Simulation summary

formula & case & functional & remark & result \\
\hline
clean W(110) surface & reaction [C4H9S]* + HfCp(NMe2)3 → NMe2* + [C4H9S]Hf(C5H5)(NMe2)2 (HfCp(NMe2)3 = (cyclopentadienyl)tris(dimethylamido)hafnium) at a full inhibitor layer of butanethiol (bound by BuSH → C4H9S* + ½ H2; 6.1 per nm²), in-plane cell area 1.48 nm², pressure of the gas 10 Pa & transition-state theory on rev-vdW-DF2//r²SCAN+rVV10 & not checked against measurements; an inhibitor lifts off the surface, over an unknown barrier; from a constrained structure, not a true saddle; the final products' energy is unknown; with estimated vibrations & log10 of the net rate per site in s⁻¹, ignoring competing reactions (150 °C) -106.8; log10 of the net rate per site in s⁻¹, ignoring competing reactions (250 °C) -87.8; log10 of the net rate per site in s⁻¹, ignoring competing reactions (350 °C) -74.8 \\
amorphous InGaZnO$_4$ film surface with an areal OH density of 6.9/nm² & reaction O-H* + Ru(EtCp)2 → O-Ru(EtCp)* + EtCpH (Ru(EtCp)2 = bis(ethylcyclopentadienyl)ruthenium) at a full inhibitor layer of aniline (bound by aniline + OH* → C6H6N* + H2O; 4.3 per nm²), in-plane cell area 1.16 nm², pressure of the gas 10 Pa & transition-state theory on HSE06-D3(BJ)//r²SCAN+rVV10 & not checked against measurements; a higher saddle may lie on the way; one patch of a glass that a learned potential made; the slab has a lower form; with estimated vibrations & Arrhenius activation energy of the reaction from the adsorbed state (250 °C) 4.21 eV; log10 of the rate constant of the reaction from the adsorbed state in s⁻¹ (250 °C) -27.9; log10 of the reverse rate constant in s⁻¹ (250 °C) 12.5; log10 of the reaction probability per collision (250 °C) -39.3 \\
Mo(110), with half a layer of O in threefold hollows (2×1) & reaction Ru(EtCp)2 → C14H17Ru* + H* (by C-H scission, on the surface's metal atoms; Ru(EtCp)2 = bis(ethylcyclopentadienyl)ruthenium) at a full inhibitor layer of aniline (bound by aniline → C6H6N* + ½ H2; 3.9 per nm²), 1.82 nm² cell & optB88-vdW//r²SCAN+rVV10 & not checked against measurements & transition-state energy (relative to the separated reactants) 2.48 eV; activation barrier (from the adsorbed state) 3.34 eV; shift of the transition-state energy by the inhibitor (inhibited less uninhibited surface, each at its best site) 2.86 eV; reaction energy (from the separated reactants to the adsorbed products) 2.03 eV \\
OH/NH-covered β-Si$_3$N$_4$(0001), with 6.0 OH nm⁻² and 6.0 NH nm⁻² & reaction N-H* + Ru(C6H6)(chd) → N-Ru(chd)(C6H6·H)* (Ru(C6H6)(chd) = (benzene)(1,3-cyclohexadiene)ruthenium), in-plane cell area 1.50 nm², pressure of the gas 10 Pa & transition-state theory on optB88-vdW//r²SCAN+rVV10 & r2SCAN+rVV10 missed its lab check on sticking probabilities; a lower path may exist; a structure isn't fully relaxed; other bonds change too; the saddle may be that of another motion; the slab has a lower form; with estimated vibrations & log10 of the rate constant of the reaction from the adsorbed state in s⁻¹ (250 °C) -17.2 \\
methylated amorphous SiO2 (a model of SiOCH), with 2.8 Si-CH3 and 1.4 OH per nm², carrying the product of O-H* + Mo(cht)(CO)3 → O-Mo(CO)3(cht·H)* & reaction Mo(CO)3(cht·H)* + H2 → MoH(CO)3* + cht·H2, in-plane cell area 1.45 nm², pressure of the gas 10 Pa & transition-state theory on ωB97M-V//r²SCAN+rVV10 & not checked against measurements; a higher saddle may lie on the way; one patch of a glass that a learned potential made; the precursor's own reaction is doubtful; the slab may have a lower form; with estimated vibrations & Arrhenius activation energy of the reaction from the adsorbed state (250 °C) 1.17 eV; log10 of the rate constant of the reaction from the adsorbed state in s⁻¹ (250 °C) -1.3; log10 of the reverse rate constant in s⁻¹ (250 °C) 3.2; log10 of the reaction probability per collision (250 °C) -14.2 \\
bare Ru(0001) & reaction AlEt3 → AlEt2* + Et* (AlEt3 = triethylaluminium) at a full inhibitor layer of butanethiol (bound by BuSH → C4H9S* + ½ H2; 5.7 per nm²), less one molecule per cell,, 1.57 nm² cell & optB88-vdW//r²SCAN+rVV10 & not checked against measurements; the top may be a constrained point on the way into the layer & transition-state energy (relative to the separated reactants) 0.17 eV \\
bare Cu(111) & tetrakis(dimethylamido)hafnium adsorbed on a full inhibitor layer of butyltrihydroxysilane (bound by Si(nBu)(OH)3 → SiC4H11O3* + ½ H2; 5.4 per nm²), less one molecule per cell,, 1.48 nm² cell & r²SCAN+rVV10 & not checked against measurements; the reference layer relaxed to a lower form & molecular adsorption energy (negative if bound) -0.64 eV \\
H-terminated Si(100)-(2×1), one H per surface dimer atom & H2O adsorbed on a full inhibitor layer of butylphosphonic acid (bound by BuPO3H2 + H* → PC4H10O3* + H2; 5.1 per nm²), 1.18 nm² surface unit cell & optB88-vdW//r²SCAN+rVV10 & r2SCAN+rVV10 missed its lab check on layers' densities and losses & molecular adsorption energy (negative if bound) -0.42 eV \\
a-Si$_2$N$_2$O with mixed termination (1.7 NH$_2$ + 3.4 OH + 3.4 NH per nm²) & reaction O-H* + Ru(dmbd)(CO)3 → O-Ru(CO)3(dmbd·H)* (Ru(dmbd)(CO)3 = tricarbonyl(2,3-dimethylbutadiene)ruthenium), in-plane cell area 1.18 nm², pressure of the gas 10 Pa & transition-state theory on optB88-vdW//r²SCAN+rVV10 & r2SCAN+rVV10 missed its lab check on sticking probabilities; its edge-sharing tetrahedra may be unusually reactive; one patch of a glass that a learned potential made; the slab has a lower form; with estimated vibrations & log10 of the rate constant of the reaction from the adsorbed state in s⁻¹ (250 °C) -6.6 \\
amorphous HfO$_2$ film surface with an areal OH density of 6.7/nm² & reaction O-H* + GeCl4 → O-GeCl3* + HCl, 1.19 nm² surface unit cell & r²SCAN+rVV10 & this method missed its lab check on barriers; a higher saddle may lie on the way; one patch of a glass that a learned potential made; the saddle may be that of another motion & activation barrier (from the adsorbed state) 0.53 eV; transition-state energy (relative to the separated reactants) -0.84 eV \\
amorphous Al2O3 with 7.2 OH per nm² & reaction [C2H3O2]* + MoO2(acac)2 → acac* + [C2H3O2]MoO2(acac)* (MoO2(acac)2 = bis(acetylacetonato)dioxomolybdenum) at a full inhibitor layer of acetic acid (bound by AcOH + OH* → C2H3O2* + H2O; 5.4 per nm²), 1.11 nm² cell, gas at 10 Pa & transition-state theory on HSE06-D3(BJ)//r²SCAN+rVV10 & not checked against measurements; a higher saddle may lie on the way; crowded by its periodic images; from a constrained structure, not a true saddle; one patch of a glass that a learned potential made; the product can fall back, so it assumes a further step that takes 1 s; the reference layer relaxed to a lower form; the slab has a lower form; with estimated vibrations & log10 of the net rate per site in s⁻¹, ignoring competing reactions (150 °C) -33.4; log10 of the net rate per site in s⁻¹, ignoring competing reactions (250 °C) -27.9; log10 of the net rate per site in s⁻¹, ignoring competing reactions (350 °C) -24.1 \\
clean TiN(100) surface & reaction Mo(cht)(CO)3 → Mo(cht)(CO)2* + CO* (Mo(cht)(CO)3 = tricarbonyl(cycloheptatriene)molybdenum) at a full inhibitor layer of pyridine (bound by pyridine → C5H4N* + ½ H2; 4.5 per nm²), 1.78 nm² surface unit cell & rev-vdW-DF2//r²SCAN+rVV10 & not checked against measurements; from a constrained structure, not a true saddle & transition-state energy (relative to the separated reactants) 6.57 eV; shift of the transition-state energy by the inhibitor (inhibited less uninhibited surface, each at its best site) 7.15 eV \\
4H-SiC(0001) slab with every top-layer silicon atom terminated by one OH group & reaction O-H* + Hf(OtBu)4 → O-Hf(OtBu)3* + tBuOH (Hf(OtBu)4 = tetrakis(tert-butoxo)hafnium), 1.80 nm² surface unit cell & ωB97M-V//r²SCAN+rVV10 & not checked against measurements; on the hexagonally stacked one of this polytype's two terraces; the gaseous product is hardly bound there & reaction energy (from the separated reactants to the adsorbed products) -1.60 eV \\
bare Ir(111) & MoO2Cl2 adsorbed on a full inhibitor layer of (dimethylamino)trimethylsilane (bound by SiMe3(NMe2) → SiC5H14N* + ½ H2; 1.9 per nm²), less one molecule per cell,, 1.59 nm² cell & r²SCAN+rVV10 & - & shortest distance from the molecule's Cl to the surface's Ir 2.42 Å; shortest distance from the molecule's O to the surface's Ir 2.05 Å; shortest distance from the molecule's Mo to the surface's Ir 2.45 Å; height of the precursor's Mo above the undisturbed layer's top heavy atom -2.6 Å; net Bader charge of the adsorbed molecule -0.66 e \\
amorphous Ta$_2$O$_5$ film surface with an areal OH density of 4.7/nm² & reaction Ru(cymene)(chd) → Ru(cymene)* + chd (Ru(cymene)(chd) = (1,3-cyclohexadiene)(p-cymene)ruthenium), in-plane cell area 1.27 nm², pressure of the gas 10 Pa & transition-state theory on rev-vdW-DF2//r²SCAN+rVV10 & this method missed its lab check on sticking probabilities; a lower path may exist; one patch of a glass that a learned potential made; the slab has a lower form; with estimated vibrations & log10 of the rate constant of the reaction from the adsorbed state in s⁻¹ (250 °C) -10.5 \\
H/Si$_{0.5}$Ge$_{0.5}$(100)-(2×1) (two H per dimer, one on each atom) & reaction MoO2Cl2 → MoO2Cl* + Cl* (opening one of the surface's Si-Ge bonds), 1.22 nm² surface unit cell & r²SCAN+rVV10 & one random arrangement of the alloy & Mo-Ge distance at the transition state (a bond that the reaction forms) 2.93 Å; Cl-Si distance at the transition state (a bond that the reaction forms) 2.30 Å; Mo-Cl distance at the transition state (a bond that the reaction breaks) 2.58 Å; Ge-Si distance at the transition state (a bond that the reaction breaks) 2.76 Å; lower bound on the transition state's imaginary frequency 113 cm-1 \\